Formula, Space group, Method, Remark, Result
monoclinic Rb2Ra2S3, C2/m, DFT-PBEsol, -, volume per atom 41.8 A^3/atom
CsRbGeF4Br2, I-4m2, DFT-PBEsol, doubtful, mh* (harmonic average over directions) 3.032 m_0